Task: estimate the r2SCAN meta-GGA result for NiCrTiS₄ [Imma].
Answer: saturation magnetization 0.19 T and spin polarization ratio at the Fermi level 76 %

Q: What does r2SCAN meta-GGA give for CaZn₃(CO₃)₄ [R32]?
A: The hole effective mass in the ab plane is 2.7 m_0 and the hole eff. mass (c direction) is 6.8 m_0.

Q: What does r2SCAN+rVV10 shifted to the HSE06 gap give for Fr₄AmO₄ [C2/m]?
A: The calculated absorption onset relative to the band gap is 0.06 eV, the absorption threshold for vertical transitions at α = 10 μm⁻¹ is 3.52 eV, the linear absorption coefficient (direct transitions, 589 nm) is 1.6 per μm and the η_max of an ideal 0.5 μm thick solar cell (direct transitions only) is 23.5 %.

Q: What does r2SCAN meta-GGA give for SrMg₂Ag [Cmcm]?
A: The ρλ along the worst axis is 24.4 ×10⁻¹⁶ Ω m².

Q: What does r2SCAN meta-GGA give for Ca₃NiIn₃Ge₂ [P6̄2m]?
A: The D(E_F) is 0.25 per eV per atom.

Task: estimate the r2SCAN+rVV10 result for SbSe₆IF₆ [P2/c].
Answer: I NQCC (absolute value) 2351 MHz and highest-frequency I NQR line 705 MHz

Q: What does r2SCAN meta-GGA give for CaGaIO6 [P-31c]?
A: The hole effective mass in the ab plane is 10 m_0 and the hole eff. mass (c direction) is 4.8 m_0.

Task: estimate the r2SCAN meta-GGA result for ZrMnSi2 [Immm].
Answer: logarithmic derivative of the magnetic moment with respect to volume 2.37 and modulus of hydrostatic compression 131 GPa